{"formula": "(-111)-oriented monoclinic ZrO2 after surface hydroxylation (4.5 × 10¹⁴ OH/cm² in bridging sites)", "case": "surface Zr atom (bonded to 6 O, and to N of the adsorbate; 1.1 Å below the adsorbate-free surface's top heavy atom) beside the adsorbed product of the step O-H* + Ta(NtBu)(NEt2)3 → O-Ta(NtBu)(NEt2)2* + HNEt2, at a coverage of 0.75/nm²", "xc": "PBEsol ΔSCF on r2SCAN+rVV10 geometries", "remark": "its lab check passed, but had no case like this; the product may have lower forms; less sure for a transition metal in a compound", "Zr 3d5/2 chemical shift referenced to the substrate's own Zr 3d5/2 line [eV]": -0.01}
{"formula": "a vacancy of Pt beside an adatom of H in free-standing monolayer 1T-PtSe2", "xc": "rev-vdW-DF2", "remark": "depends on the cell's size; the same atoms are lower as another defect; a lower bound, as the guest's own compounds aren't counted; not checked against measurements", "E_f (q = 0, Pt-rich, μ_H from H2 gas) [eV]": 2.86, "E_f (q = 0, Se-rich, μ_H from H2 gas) [eV]": 1.98}
{"formula": "initially bare α-Al2O3(1-102), after adsorbing 1.6 HF per nm²", "case": "removal of one surface atom as H2O(g), 1.22 nm² cell", "xc": "rev-vdW-DF2//r2SCAN+rVV10", "remark": "not checked against measurements; an upper bound", "E_removal (easiest site found, any ligands from the surface) [eV]": 2.36}
{"formula": "ZB AsGa", "case": "O_As–V_As pair, N↑ − N↓ equivalent to 0 μB at q = 0 and 1 μB at q = -1", "xc": "HISS", "remark": "one charge is never the lowest (negative U); the same atoms are lower as another defect; such values missed their lab check", "vertical photoionization energy for electron emission from charge state -1 [eV]": 0.68, "vertical photoluminescence energy for hole capture at charge -1 [eV]": 1.04}
{"formula": "gaseous Cu(NH2)(acac)", "case": "name: (acetylacetonato)(amido)copper", "xc": "binary-encounter-Bethe (BEB) theory on Hartree-Fock orbitals with an ωB97M-V threshold", "remark": "not checked against measurements; its ionization threshold is unsure", "10 eV total electron ionisation (EI) cross-section [Å²]": 0.262, "12 eV total electron ionisation (EI) cross-section [Å²]": 0.929, "15 eV total electron ionisation (EI) cross-section [Å²]": 2.17}
{"formula": "chlorine-passivated Si0.5Ge0.5(100)-2×1 surface (one Cl on each dimer atom)", "case": "C atom (in C5H5; bonded to 2 C, and to Si of the surface) of reacted MgCp2 (turned into C10H10ClMg (with Cl from the slab, on Cl and Si)), at a coverage of 0.82/nm²", "xc": "HSE06 ΔSCF on r2SCAN+rVV10 geometries", "remark": "its lab check passed, but had no case like this; one random arrangement of the alloy; other products may be lower; less sure, as electrons probably drifted into a level that the hole pulls down", "C 1s binding energy (referenced to the vacuum level of the adsorbate-free surface, calibrated to one measured line) [eV]": 289.38}
{"formula": "gaseous SiEtCl2", "case": "name: dichloro(ethyl)silicon", "xc": "binary-encounter-Bethe (BEB) theory on G0W0 levels//ωB97X-D3(BJ)", "remark": "not checked against measurements", "70 eV total electron ionisation (EI) cross-section [Å²]": 16.0, "100 eV total electron ionisation (EI) cross-section [Å²]": 15.3, "200 eV total electron ionisation (EI) cross-section [Å²]": 11.7, "500 eV total electron ionisation (EI) cross-section [Å²]": 6.65, "1000 eV total electron ionisation (EI) cross-section [Å²]": 3.98}
{"formula": "hydroxylated m-HfO2(-111) termination (per nm²: 2.3 terminal OH, 2.3 μ-OH, 2.3 H2O)", "case": "C atom (bonded to H and 2 O) of intact adsorbed HCOOH, at a coverage of 0.76/nm²", "xc": "r2SCAN on r2SCAN+rVV10 geometries", "remark": "at best metastable, as a reacted form is lower", "Bader effective charge of carbon in the ground state [e]": 1.65}